1. PdPtSi₂ (P2₁/m, #11), Ge dopant on a Si site (Ge_Si) (site 1 of 2), with 6.25% germanium and -3% equibiaxial strain parallel to (010) in the ordered crystal's frame: PBEsol cell length a 5.376 Å, length of lattice vector b 3.701 Å, c 5.799 Å, average nearest-neighbor distance at the 8-coordinate dopant site 2.626 Å, per-atom volume change ΔV/V0 0.500 %
2. barium diselenide (C2/c, #15), (010) surface plane, d_slab = 7.2 Å: LDA valence band maximum below the vacuum level 3.87 eV
3. CuAu₂Pt₃ (C2/m, #12), (100) surface plane, d_slab = 4.3 Å: PET-MAD-S 1.6 (machine-learned potential) surface energy σ 1.70 J m⁻²
4. thorium chloride (I4₁/amd, #141), (110) surface plane, d_slab = 14.9 Å: HSE03 computed band-gap energy 5.07 eV
5. Mo2Cr2CN3 (P3m1), W substituting for Mo (next to 3 C and 3 N), 25% W: PBEsol cell length a 2.795 Å, c 10.66 Å, average nearest-neighbor distance at the 6-coordinate dopant site 2.142 Å, per-atom volume change ΔV/V0 0.382 %
6. NbMo5 (Cmmm), (010) surface, 8.9 Å film: PBEsol D(E) averaged from about 0.2 eV below to about 0.2 eV above EF 0.871 states/eV per atom
7. C (Fmmm): HSE06 computed band-gap energy 0.00 eV [observed: C (diamond, Fd-3m): band gap 5.5 eV (298 K)]
8. Zn₃GeO₄ (R3m, #160), neutral interstitial Li (Liᵢ), 32-site supercell, all Δμ = 0 relative to the elemental phases: PET-OMat-S (machine-learned potential) (remark: doubtful: it includes the strain energy of another functional's geometry) E_form -2.22 eV
9. Al₆Zn (R-3m, #166): LDA D(E) averaged from about 0.4 eV below to about 0.4 eV above EF 0.376 states/eV per atom
10. 2H-vanadium(IV) telluride, atomically thin sheet, 1-layer: LDA net magnetic moment μ 0.31 μB per atom
11. WTa₂Si₆ (C222, #21): PBE V/N 14.3 Å3/atom
12. GaIn₂P₂Sb (P3m1, #156), Mg dopant on an In site (Mg_In) (next to 3 P and 1 Sb), with 12.5% magnesium: PBEsol cell length a 4.151 Å, c 10.51 Å, average nearest-neighbor distance at the 4-coordinate dopant site 2.571 Å, per-atom volume change ΔV/V0 -1.086 %